Calculated properties

Calculations on SiClF$_{3}$ on Si-terminated hexagonal MoSi$_{2}$(10$\bar{1}$1) with detailed balance with unit sticking on optB88-vdW//rev-vdW-DF2 (remark: the same calculation in rev-vdW-DF2 missed its lab check on binding energies) yield a log10 of the desorption rate constant in s⁻¹ (200 °C) of 12.3, a log10 of the desorption rate constant in s⁻¹ (300 °C) of 12.8 and a log10 of the desorption rate constant in s⁻¹ (400 °C) of 13.1.

Calculations on MoI$_{3}$ on Mo(110) with detailed balance with unit sticking on optB88-vdW//rev-vdW-DF2 (remark: the same calculation in rev-vdW-DF2 missed its lab check on binding energies; a bond is so stretched that an adsorbate may be little more than its pieces; some starts fell apart, so it may be short-lived) yield a log10 of the desorption rate constant in s⁻¹ (200 °C) of -54.5, a log10 of the desorption rate constant in s⁻¹ (300 °C) of -41.8 and a log10 of the desorption rate constant in s⁻¹ (400 °C) of -32.9.

With detailed balance with unit sticking on RPBE//rev-vdW-DF2, we obtain for adsorbed CH$_{3}$NH$_{2}$ on Si–Ti-terminated C54-TiSi$_{2}$(131) (lattice constants ordered a < b < c) (remark: the same calculation in rev-vdW-DF2 missed its lab check on binding energies) a log10 of the desorption rate constant in s⁻¹ (200 °C) of 6.0, a log10 of the desorption rate constant in s⁻¹ (300 °C) of 7.7 and a log10 of the desorption rate constant in s⁻¹ (400 °C) of 8.9.

With detailed balance with unit sticking on optB88-vdW//rev-vdW-DF2, we obtain for cyclo[CH$_{2}$CH$_{2}$CH$_{2}$CH$_{2}$CH$_{2}$]* on Co/Si-terminated CoSi(100) (remark: the same calculation in rev-vdW-DF2 missed its lab check on binding energies) a log10 of the desorption rate constant in s⁻¹ (200 °C) of 8.9, a log10 of the desorption rate constant in s⁻¹ (300 °C) of 10.1 and a log10 of the desorption rate constant in s⁻¹ (400 °C) of 10.9.

Calculations on CO on Ru(0001) with detailed balance with unit sticking on r2SCAN+rVV10//rev-vdW-DF2 (remark: the same calculation in rev-vdW-DF2 missed its lab check on binding energies) yield a log10 of the desorption rate constant in s⁻¹ (200 °C) of -7.3, a log10 of the desorption rate constant in s⁻¹ (300 °C) of -3.4 and a log10 of the desorption rate constant in s⁻¹ (400 °C) of -0.6.

With detailed balance with unit sticking on r2SCAN+rVV10//rev-vdW-DF2, we obtain for SiCl$_{2}$ adsorbed on Ni-terminated δ-Ni$_{2}$Si(100) (axes b < a < c) (remark: the same calculation in rev-vdW-DF2 missed its lab check on binding energies) a log10 of the desorption rate constant in s⁻¹ (200 °C) of -16.2, a log10 of the desorption rate constant in s⁻¹ (300 °C) of -10.5 and a log10 of the desorption rate constant in s⁻¹ (400 °C) of -6.4.

With detailed balance with unit sticking on RPBE//rev-vdW-DF2, we obtain for Al(C$_{2}$H$_{5}$)I$_{2}$ on the Al/Sc-terminated (111) surface of Al$_{3}$Sc (remark: the same calculation in rev-vdW-DF2 missed its lab check on binding energies; some starts fell apart, so it may be short-lived) a log10 of the desorption rate constant in s⁻¹ (200 °C) of 6.8, a log10 of the desorption rate constant in s⁻¹ (300 °C) of 8.7 and a log10 of the desorption rate constant in s⁻¹ (400 °C) of 10.0.

Calculations on Ni(iPr-dad)2 adsorbed on Si-terminated NiSi2(111) (iPr-dad: 1,4-diisopropyl-1,4-diazabutadiene) with detailed balance with unit sticking on r2SCAN+rVV10//rev-vdW-DF2 (remark: the same calculation in rev-vdW-DF2 missed its lab check on binding energies) yield a log10 of the desorption rate constant in s⁻¹ (200 °C) of 4.7, a log10 of the desorption rate constant in s⁻¹ (300 °C) of 7.1 and a log10 of the desorption rate constant in s⁻¹ (400 °C) of 8.8.

With detailed balance with unit sticking on r2SCAN+rVV10//rev-vdW-DF2, we obtain for SiI2 adsorbed on Si-terminated ZrSi2(021) (axes c < a < b) (remark: the same calculation in rev-vdW-DF2 missed its lab check on binding energies) a log10 of the desorption rate constant in s⁻¹ (200 °C) of -11.8, a log10 of the desorption rate constant in s⁻¹ (300 °C) of -6.8 and a log10 of the desorption rate constant in s⁻¹ (400 °C) of -3.3.

With detailed balance with unit sticking on rev-vdW-DF2, we obtain for SiI$_{3}$CH$_{2}$CHCH$_{2}$ on the Ni/Si-terminated (111) surface of NiSi (remark: this method missed its lab check on binding energies) a log10 of the desorption rate constant in s⁻¹ (200 °C) of 0.3, a log10 of the desorption rate constant in s⁻¹ (300 °C) of 3.7 and a log10 of the desorption rate constant in s⁻¹ (400 °C) of 6.1.

Calculations on AlHCl$_{2}$ on the Al/Ir-terminated (110) surface of IrAl with detailed balance with unit sticking on r2SCAN+rVV10//rev-vdW-DF2 (remark: the same calculation in rev-vdW-DF2 missed its lab check on binding energies; a bond is so stretched that an adsorbate may be little more than its pieces) yield a log10 of the desorption rate constant in s⁻¹ (200 °C) of -19.0, a log10 of the desorption rate constant in s⁻¹ (300 °C) of -12.9 and a log10 of the desorption rate constant in s⁻¹ (400 °C) of -8.5.

With detailed balance with unit sticking on RPBE//rev-vdW-DF2, we obtain for Al(CH$_{3}$)$_{2}$I adsorbed on the (110) facet of Al$_{3}$Ta with Al as the terminating layer (remark: the same calculation in rev-vdW-DF2 missed its lab check on binding energies; some starts fell apart, so it may be short-lived) a log10 of the desorption rate constant in s⁻¹ (200 °C) of 11.8, a log10 of the desorption rate constant in s⁻¹ (300 °C) of 12.8 and a log10 of the desorption rate constant in s⁻¹ (400 °C) of 13.6.

With detailed balance with unit sticking on optB88-vdW//rev-vdW-DF2, we obtain for CH2CHOH adsorbed on Pt(111) (remark: the same calculation in rev-vdW-DF2 missed its lab check on binding energies) a log10 of the desorption rate constant in s⁻¹ (200 °C) of 2.3, a log10 of the desorption rate constant in s⁻¹ (300 °C) of 4.9 and a log10 of the desorption rate constant in s⁻¹ (400 °C) of 6.7.

With detailed balance with unit sticking on r2SCAN+rVV10//rev-vdW-DF2, we obtain for Al(CH$_{3}$)F$_{2}$ adsorbed on an aluminum-terminated γ-TiAl(110) slab (remark: the same calculation in rev-vdW-DF2 missed its lab check on binding energies; the slab's lower magnetic state isn't used) a log10 of the desorption rate constant in s⁻¹ (200 °C) of -5.3, a log10 of the desorption rate constant in s⁻¹ (300 °C) of -1.4 and a log10 of the desorption rate constant in s⁻¹ (400 °C) of 1.4.

Calculations on RhCp(CO)2 adsorbed on Rh(211) with detailed balance with unit sticking on r2SCAN+rVV10//rev-vdW-DF2 (remark: the same calculation in rev-vdW-DF2 missed its lab check on binding energies; a bond is so stretched that an adsorbate may be little more than its pieces; the slab's lower magnetic state isn't used) yield a log10 of the desorption rate constant in s⁻¹ (200 °C) of -38.8, a log10 of the desorption rate constant in s⁻¹ (300 °C) of -28.8 and a log10 of the desorption rate constant in s⁻¹ (400 °C) of -21.8.

With detailed balance with unit sticking on r2SCAN+rVV10//rev-vdW-DF2, we obtain for Al(CH$_{3}$)Cl$_{2}$ adsorbed on the Al-terminated θ-CuAl$_{2}$(001) surface (remark: the same calculation in rev-vdW-DF2 missed its lab check on binding energies) a log10 of the desorption rate constant in s⁻¹ (200 °C) of 0.4, a log10 of the desorption rate constant in s⁻¹ (300 °C) of 3.2 and a log10 of the desorption rate constant in s⁻¹ (400 °C) of 5.2.

With detailed balance with unit sticking on optB88-vdW//rev-vdW-DF2, we obtain for HCN on Co(0001) (remark: the same calculation in rev-vdW-DF2 missed its lab check on binding energies) a log10 of the desorption rate constant in s⁻¹ (200 °C) of -1.4, a log10 of the desorption rate constant in s⁻¹ (300 °C) of 1.7 and a log10 of the desorption rate constant in s⁻¹ (400 °C) of 3.9.

Calculations on AlH(N(CH3)2)2 adsorbed on Al-terminated Al3Ti(110) with detailed balance with unit sticking on RPBE//rev-vdW-DF2 (remark: the same calculation in rev-vdW-DF2 missed its lab check on binding energies) yield a log10 of the desorption rate constant in s⁻¹ (200 °C) of 4.5, a log10 of the desorption rate constant in s⁻¹ (300 °C) of 7.1 and a log10 of the desorption rate constant in s⁻¹ (400 °C) of 8.9.

With detailed balance with unit sticking on RPBE//rev-vdW-DF2, we obtain for RuCl₂(CO)₃ adsorbed on the (100) facet of RuAl with Al as the terminating layer (remark: the same calculation in rev-vdW-DF2 missed its lab check on binding energies; some starts fell apart, so it may be short-lived) a log10 of the desorption rate constant in s⁻¹ (200 °C) of -15.8, a log10 of the desorption rate constant in s⁻¹ (300 °C) of -10.0 and a log10 of the desorption rate constant in s⁻¹ (400 °C) of -5.9.

With detailed balance with unit sticking on r2SCAN+rVV10//rev-vdW-DF2, we obtain for cyclo[CH2CH2CH2CHCH] adsorbed on Ni(111) (remark: the same calculation in rev-vdW-DF2 missed its lab check on binding energies) a log10 of the desorption rate constant in s⁻¹ (200 °C) of 3.2, a log10 of the desorption rate constant in s⁻¹ (300 °C) of 5.7 and a log10 of the desorption rate constant in s⁻¹ (400 °C) of 7.4.

Calculations on C2H2 adsorbed on Hf/N-terminated HfN(100) with detailed balance with unit sticking on r2SCAN+rVV10//rev-vdW-DF2 (remark: the same calculation in rev-vdW-DF2 missed its lab check on binding energies; the program warned about an electronic state) yield a log10 of the desorption rate constant in s⁻¹ (200 °C) of -7.3, a log10 of the desorption rate constant in s⁻¹ (300 °C) of -3.2 and a log10 of the desorption rate constant in s⁻¹ (400 °C) of -0.3.

With detailed balance with unit sticking on r2SCAN+rVV10//rev-vdW-DF2, we obtain for EtCpH/Ir(111) (EtCpH: 1-ethylcyclopentadiene) (remark: the same calculation in rev-vdW-DF2 missed its lab check on binding energies) a log10 of the desorption rate constant in s⁻¹ (200 °C) of -12.1, a log10 of the desorption rate constant in s⁻¹ (300 °C) of -6.6 and a log10 of the desorption rate constant in s⁻¹ (400 °C) of -2.8.

Calculations on ScI3 adsorbed on Sc/Si-terminated ScSi(010) (axes c < a < b) with detailed balance with unit sticking on rev-vdW-DF2 (remark: this method missed its lab check on binding energies) yield a log10 of the desorption rate constant in s⁻¹ (200 °C) of -26.2, a log10 of the desorption rate constant in s⁻¹ (300 °C) of -18.6 and a log10 of the desorption rate constant in s⁻¹ (400 °C) of -13.3.

With detailed balance with unit sticking on r2SCAN+rVV10//rev-vdW-DF2, we obtain for SiH$_{2}$I$_{2}$ on tetragonal WSi$_{2}$(112) with Si termination (remark: the same calculation in rev-vdW-DF2 missed its lab check on binding energies) a log10 of the desorption rate constant in s⁻¹ (200 °C) of 10.4, a log10 of the desorption rate constant in s⁻¹ (300 °C) of 11.4 and a log10 of the desorption rate constant in s⁻¹ (400 °C) of 12.1.

With detailed balance with unit sticking on r2SCAN+rVV10//rev-vdW-DF2, we obtain for SiI$_{3}$OH adsorbed on the (110) facet of Mo$_{3}$Si with Si as the terminating layer (remark: the same calculation in rev-vdW-DF2 missed its lab check on binding energies) a log10 of the desorption rate constant in s⁻¹ (200 °C) of -5.4, a log10 of the desorption rate constant in s⁻¹ (300 °C) of -1.3 and a log10 of the desorption rate constant in s⁻¹ (400 °C) of 1.5.

Calculations on SiI$_{3}$OCH$_{3}$ adsorbed on the (10$\bar{1}$2) facet of NbSi$_{2}$ with Si as the terminating layer with detailed balance with unit sticking on rev-vdW-DF2 (remark: this method missed its lab check on binding energies) yield a log10 of the desorption rate constant in s⁻¹ (200 °C) of 10.1, a log10 of the desorption rate constant in s⁻¹ (300 °C) of 11.4 and a log10 of the desorption rate constant in s⁻¹ (400 °C) of 12.3.

With detailed balance with unit sticking on rev-vdW-DF2, we obtain for Al(CH3)Cl2 adsorbed on W(110) (remark: this method missed its lab check on binding energies; some starts fell apart, so it may be short-lived) a log10 of the desorption rate constant in s⁻¹ (200 °C) of -7.6, a log10 of the desorption rate constant in s⁻¹ (300 °C) of -3.3 and a log10 of the desorption rate constant in s⁻¹ (400 °C) of -0.4.

With detailed balance with unit sticking on r2SCAN+rVV10//rev-vdW-DF2, we obtain for CH4 adsorbed on Si-terminated CoSi2(111) (remark: the same calculation in rev-vdW-DF2 missed its lab check on binding energies) a log10 of the desorption rate constant in s⁻¹ (200 °C) of 11.0, a log10 of the desorption rate constant in s⁻¹ (300 °C) of 11.1 and a log10 of the desorption rate constant in s⁻¹ (400 °C) of 11.1.

With detailed balance with unit sticking on optB88-vdW//rev-vdW-DF2, we obtain for MoOI2 adsorbed on Si-terminated Mo5Si3(110) (remark: the same calculation in rev-vdW-DF2 missed its lab check on binding energies) a log10 of the desorption rate constant in s⁻¹ (200 °C) of -28.9, a log10 of the desorption rate constant in s⁻¹ (300 °C) of -20.4 and a log10 of the desorption rate constant in s⁻¹ (400 °C) of -14.5.

With detailed balance with unit sticking on RPBE//rev-vdW-DF2, we obtain for AlH(CH$_{3}$)$_{2}$ on the Al/Co-terminated (110) surface of CoAl (remark: the same calculation in rev-vdW-DF2 missed its lab check on binding energies; some starts fell apart, so it may be short-lived) a log10 of the desorption rate constant in s⁻¹ (200 °C) of -1.8, a log10 of the desorption rate constant in s⁻¹ (300 °C) of 1.4 and a log10 of the desorption rate constant in s⁻¹ (400 °C) of 3.6.

With detailed balance with unit sticking on rev-vdW-DF2, we obtain for HN(CH$_{3}$)$_{2}$ on Cu(111) (remark: this method missed its lab check on binding energies) a log10 of the desorption rate constant in s⁻¹ (200 °C) of 8.3, a log10 of the desorption rate constant in s⁻¹ (300 °C) of 9.7 and a log10 of the desorption rate constant in s⁻¹ (400 °C) of 10.7.

With detailed balance with unit sticking on RPBE//rev-vdW-DF2, we obtain for Ta(CH$_{3}$)$_{3}$Cl$_{2}$ adsorbed on the N termination of epsilon-TaN(10$\bar{1}$1) (remark: the same calculation in rev-vdW-DF2 missed its lab check on binding energies; some starts fell apart, so it may be short-lived) a log10 of the desorption rate constant in s⁻¹ (200 °C) of 4.5, a log10 of the desorption rate constant in s⁻¹ (300 °C) of 7.2 and a log10 of the desorption rate constant in s⁻¹ (400 °C) of 9.1.